Computed values

Substitutional magnesium on the gallium site (Mg_Ga) in AgGa3As2Se2 in #115 (site 2f at 0.5 0.5 0.26, in the growth that favours it most) was studied in r2SCAN with HSE06 band edges, where its ΔHf (EF = E_VBM + Eg/2) equals 0.80 eV.